{"compound": "Ca₂FePdH₆", "space_group": "Fm-3m, #225", "system": "temperature: 600, doping: 21", "method": "r²SCAN's bands with HSE06's correction to the gap (with spin-orbit coupling)", "calculated CBM − VBM energy difference with spin-orbit interaction (negative for overlap) [eV]": 1.50}
{"compound": "W₃Te₂S₄", "space_group": "Fmm2, #42", "method": "r²SCAN+rVV10", "volume per atom [Å³/atom]": 21}
{"compound": "CdGa₃(CN₂)N₃", "space_group": "P3m1, #156", "method": "hybrid DFT (HSE06)", "volume per atom [Å³/atom]": 12}
{"compound": "ZnBe₃Se₄", "space_group": "I-42m, #121", "system": "carriers: holes", "method": "a model fitted to full electron-phonon transport (PBEsol, on bands fitted to HSE06's, with spin-orbit coupling)", "p-type PF_max (averaged over directions, model fitted to full electron-phonon matrix elements) [μW/(cm K²)]": 10}
{"compound": "Fe2VSe3", "space_group": "P21/m", "method": "r²SCAN+rVV10", "MFP below which phonons contribute 50% of κ_lat at 300 K (r²SCAN, BTE) [nm]": 57.4, "τ_4ph⁻¹/τ_tot⁻¹ for heat-carrying modes (r2SCAN-BTE, T = 300 K) [%]": 4.3}
{"compound": "Na2S3", "space_group": "Imm2", "method": "r²SCAN+rVV10", "magnetic moment per atom [Bohr magnetons per atom]": 0.0}
{"compound": "WMoTc2", "space_group": "Fm-3m", "method": "DFT (r2SCAN)", "magnetic moment per atom [Bohr magnetons per atom]": 0.0}
{"compound": "TaNbRe", "space_group": "I4mm, #107", "method": "DFT (PBEsol)", "square-wire resistivity ρ (w = 8 nm, T = 300 K, SOC included) [μΩ-cm]": 17.5}